DFT results

| Compound | Space group | Method | Formation energy [eV per atom] |
|---|---|---|---|
| Mn2RuIr6 | P-1, #2 | DFT (r2SCAN) | -0.15 |
| Sr3SnN | Cmmm, #65 | r2SCAN+rVV10 | -0.81 |